Calculated properties

- amorphous indium gallium zinc oxide with an atomic ratio of In:Ga:Zn = 1:4:1, Ga atom (bonded to 4 O and 1 H; to 5 O without the defect; 1.82 Å from the defect) at an O vacancy holding one H (charge -1; as H on metal; the missing O was bonded to 1 In, 1 Ga and 1 Zn; nearest metals Zn at 2.2 Å, Ga at 2.2 Å, In at 2.5 Å, Ga at 2.8 Å and Zn at 3.1 Å): DFT (r2SCAN) (remark: such values missed their lab check; a learned potential made the glass; it may ionize in a larger cell; metals trap two of the electrons, and in HSE06 such forms are almost never as stable as charge +1) ⁷¹Ga NMR quadrupolar coupling parameter C_Q -11.6 MHz, EFG asymmetry parameter η 0.81